monoclinic potassium manganese vanadium chloride (K2MnVCl6) (space group P21/c)
functional: r2SCAN+U
site moments (Mn): 4.50 μB
site moments (V): 2.55 μB

rhombohedral titanium telluride (Ti2Te3) (space group R-3)
functional: r2SCAN+rVV10
site moments (Te): -0.04 μB

ZrTi7Ni5 (space group Imm2)
functional: r²SCAN
site moments (Zr): 0.10 μB

orthorhombic cesium ferrate (Cs2FeO4) (space group Pnma)
functional: r2SCAN+U
site moments (Fe): 1.43 μB

monoclinic rubidium cobalt vanadium fluoride (RbCoVF6) (space group C2/c)
functional: r2SCAN+U
site moments (Co): 2.63 μB
site moments (V): -1.52 μB

CuRuF5 (space group Imm2)
functional: r²SCAN
site moments (Cu): 0.44 μB
site moments (Ru): 0.90 μB

tetragonal cadmium chromium protactinium oxide (CdCr2PaO8) (space group I-4m2)
functional: r2SCAN+U
site moments (Pa): 0.10 μB

orthorhombic Co2Rh3Ir3 intermetallic (space group Immm)
functional: r²SCAN
site moments (Co): 2.06 μB

tetragonal KCl2F8 (space group I422)
functional: r²SCAN
site moments (Cl): 0.13 μB
site moments (F): 0.06 μB

Sc2MnFe5B2 (space group P4/mbm)
functional: r²SCAN
site moments (Sc): -0.38 μB
site moments (Mn): 3.21 μB
site moments (B): -0.17 μB

hexagonal tantalum vanadium selenide (TaV3Se8) (space group P-6m2)
functional: r2SCAN+rVV10
site moments (Ta): 0.35 μB

monoclinic K2Fe(HPO4)(H2PO4)F2 (space group P21)
functional: r2SCAN+U
site moments (Fe): 4.07 μB